Simulation summary

According to r²SCAN on r²SCAN+rVV10 geometries, reacted SnH4 (split into H2Sn (on Cu) and 2 × H (on Cu)) on bare Cu(111) (coverage 1.14 per nm²) (remark: other products may be lower) has a Φ_(surface+adsorbate) of 4.74 eV.